According to DFT-LDA, AlCuTa (space group P-62m) has a calculated band gap of 0.00 eV.